Al2PAs in R3m, +3.6% biaxial strain in the (0001) plane
functional: PBEsol
out-of-plane strain normal to (0001): -1.850 %

In4P2NSb in R3m, +0.5% biaxial strain in the (0001) plane
functional: r²SCAN
out-of-plane strain normal to (0001): -0.317 %

NiAs-type MoN in P6₃/mmc, +1% biaxial strain in the (0001) plane
functional: PBEsol
out-of-plane strain normal to (0001): -0.587 %

β-quartz SiO₂, +0.8% biaxial strain in the (0001) plane
functional: PBEsol
out-of-plane strain normal to (0001): -0.966 %